Simulation summary

Formula; System; Functional; Remark; Initial-state contribution to the O 1s binding energy shift from the average over O atoms in the defect-free film [eV]; Initial-state O 1s core-level binding energy shift relative to the same atom in the defect-free structure [eV]
melt-quenched amorphous InGaZnO₄ (quench rate 270 K/ps); "O atom (bonded to 1 In and 2 Ga; 2.39 Å from the defect) at an O vacancy holding one H (charge -1; as H on metal; the missing O was bonded to 1 In, 1 Ga and 1 Zn; nearest metals Zn at 1.6 Å, In at 2.0 Å, Ga at 2.5 Å, Zn at 3.1 Å and Zn at 3.5 Å)"; DFT-r2SCAN; "not checked against measurements; a learned potential made the glass; it may ionize in a larger cell; metals trap two of the electrons, and in HSE06 such forms are almost never as stable as charge +1; includes a lasting rearrangement of the glass; without the cell's charged background, about 0.2 eV higher per unit of positive charge; with the core hole its sign may differ"; 0.16; 0.20